Calculated properties

[HSE06] Rb14BaAu5Br10 in I4/m: theoretical largest energy gap near the Fermi level = 3.157 eV, theoretical E_gap (HOMO-LUMO) = 0.000 eV
[BEEF-vdW] La2ScAg in P4mm: DOS within ~0.4 eV of EF = 1.492 states/eV per atom